Ag4TiTe4 (I-42m, No. 121) by DFT-PBEsol -> electron band mass 0.99 m0
MgZn4O5 (I-4m2, No. 119) by DFT (r2SCAN) -> electron band mass 0.23 m0
Cs2SrCl4 (I4/mmm, No. 139) by hybrid DFT (HSE06) -> electron band mass 0.44 m0
RbSnP (P3m1, No. 156) by WC -> electron band mass 0.13 m0